Simulation summary

DFT (LDA) run on Co2GaGe (Fm-3m, no. 225) finished: net spin moment = 0.29 μB/atom
DFT-PBEsol run on (001)-oriented Ni2PtF8 surface (C2/m, no. 12), slab thickness = 4.2 Å (remark: not the ground state) finished: net spin moment = 0.36 μB/atom